Compound; Space group; System; Functional; Shear modulus G at small strain [GPa]
NTa; P-62m; ε-phase, shear system (01-10)[0001], fully relaxed except for the applied shear stress; r2SCAN; 204
Os; P63/mmc; fully relaxed (0001)[1-100] shear deformation; r2SCAN; 277
Nb; Im-3m; in shear on (110) along [001], other stresses relaxed; r2SCAN; 10.8
CoSi2; Fm-3m; fluorite, sheared on the (110) plane in the [1-10] direction, all other stresses relaxed to zero; r2SCAN; 52